HSE06 on r²SCAN geometries run on amorphous-phase InGaZnO4, O atom (bonded to 2 In and 1 Ga; 3.27 Å from the defect) at an O vacancy holding one H (charge -1; as H on metal; the missing O was bonded to 2 Ga and 1 Zn; nearest metals Ga at 1.6 Å, Zn at 1.6 Å, Ga at 1.9 Å, Zn at 3.6 Å and Ga at 3.8 Å) (remark: such values missed their lab check; a learned potential made the glass; metals trap two of the electrons, and in HSE06 such forms are almost never as stable as charge +1; includes a lasting rearrangement of the glass) finished: quadrupole coupling C_Q of ¹⁷O = 4.66 MHz